Computed values

InMg₆Ni₂ [#71]; r²SCAN; λ_dip (reflectance) 620 nm; reflectance at the dip 66 %
PtZn5 [P-62m]; r²SCAN; λ_dip (reflectance) 580 nm; reflectance at the dip 51 %